Within r2SCAN-D4//PBE0-D3(BJ), the gas-phase reaction In(OMe)3 + NH3 → In(NH2)(OMe)2 + MeOH (remark: not checked against measurements) is found to have a reaction enthalpy at 298 K of 14.0 kJ/mol.